strontium tin oxide (Sr7Sn3O2) (Cmmm), (010) facet / RPBE / DFT-RPBE adsorption energy E_ads of N 0.60 eV
Re3Ni intermetallic (P63/mmc) / r2SCAN / bulk modulus 357 GPa
yttrium scandium oxide (Y3ScO6) (Ia-3), point defect Mg_Sc / the study of a defect in DD-RSH-CAM (with r²SCAN's lattice and size correction) / donor level below the CBM (DD-RSH-CAM) 4.86 eV / acceptor charge transition level (CTL) of the defect above EV in DD-RSH-CAM 1.90 eV / deepest defect level from the nearest band edge (DD-RSH-CAM) 1.90 eV
uranium ruthenium boride (U2Ru6B) (Fm-3m) / r2SCAN / bulk modulus 260 GPa
Li2MgGeTe4 (I-4) / r2SCAN / net magnetic moment μ 0.00 Bohr magnetons per atom
Al31 Ge16 In1 Te16 (P2) / HSEsol / computed bandgap energy 1.54 eV
CaHf4N6 (Cmcm) / HSE06 / net magnetic moment μ 0.00 Bohr magnetons per atom
barium bismuth oxide (Ba4Bi2O) (I4mm) / G₀W₀@r²SCAN / computed Eg (G0W0) 1.40 eV
As3 In4 P1 (I-42m) / r²SCAN+rVV10 / ρ_calc 5.41 g/cm³ / energy above the lowest-energy combination of other phases 2 meV atom⁻¹ / cohesive energy per atom 3.27 eV per atom
Rh4Al13 intermetallic (C2/m), (010) facet / r2SCAN / surface energy γ 1.24 J/m^2
(100)-oriented CuAl2-type Ta2Ni surface, ISPIN = 1 / r2SCAN / surface energy γ 3.03 J/m^2
scandium sulfide (Sc5S2) (C2/c) / r2SCAN / ΔHf -1.12 eV per atom
KLiSi2O5 (P21) / r2SCAN / net magnetic moment μ 0.00 Bohr magnetons per atom
(1-11)-oriented Cu16 Se32 Si8 Sr7 V1 surface (P1) / r2SCAN (remark: may be polar) / surface energy γ 0.31 J/m^2
rock salt LiBr (Fm-3m), neutral point defect V_Li / r²SCAN with the RPA's correction / V_Li formation energy (RPA-corrected) 4.87 eV
calcio-olivine (Ca2SiO4) / r²SCAN+rVV10 / G 53 GPa / Young's modulus 136 GPa [experiment: Ca2SiO4 (phase not stated): Young's modulus 140 GPa]
AlB2-type ScB2 (P6/mmm) / r2SCAN / ρ_calc 3.67 g/cm³ / cohesive energy per atom 6.36 eV per atom / Fermi-level density of states 0.283 per eV per atom [experiment: density 3.665 g/cm³ (AlB2 type, calculated from lattice constants, X-ray)]
zirconium cobalt silicide (ZrCo2Si2) (I4/mmm) / PBEsol / bulk modulus 201 GPa
As1 Ga2 Sb1 (I-42d) / r2SCAN / computed bandgap energy 0.60 eV [experiment: GaAs0.5Sb0.5 (alloy, F-43m): band gap 0.81 eV]
Ge1 O2 (P-31m) / the study of doping limits (r²SCAN, against HSE06's band edges) / p-type pinning level E_pin − E_VBM 0.91 eV / n-type dopability limit below the conduction-band minimum (CBM) -1.23 eV
(023)-oriented Dy1 Hf4 N4 O2 surface (Cmcm) / r2SCAN / surface energy γ 1.67 J/m^2
Ba24Sr11CuO36 (Pm) / r²SCAN0 / ρ_calc 5.75 g/cm³ / energy above the lowest-energy combination of other phases 41 meV atom⁻¹
hexagonal InGaO3 / r²SCAN+rVV10 / ρ_calc 6.76 g/cm³ / energy above the lowest-energy combination of other phases -6 meV atom⁻¹ / cohesive energy per atom 4.88 eV per atom
potassium sodium gadolinium bromide (KNa2GdBr6) (R3) / r²SCAN+U, at the ground state's structure / predicted Ce³⁺ 5d level position below the host CBM 0.95 eV